DFT results

Formula, Symmetry, Method, Remark, Energy relative to the R-3m structure [meV/atom]
zirconium ditelluride (ZrTe2), Pa-3, DFT-LDA, doubtful: it includes the strain energy of another functional's geometry, 270.2